At the PET-OMat-S (machine-learned potential) level, HfTi2Si2 in I4/mmm, No. 139 shows a volume per atom of 16.5 Å^3/atom.
According to PBEsol, Ru6PtNi in P-6m2, No. 187 has a volume per atom of 13.2 Å^3/atom.
According to PBEsol, SiGe in P63mc (-1.5% biaxial strain in the (0001) plane) has a volume per atom of 20.9 Å^3/atom.
According to PBEsol, MnCoAs in Pmm2, No. 25 has a volume per atom of 12.4 Å^3/atom.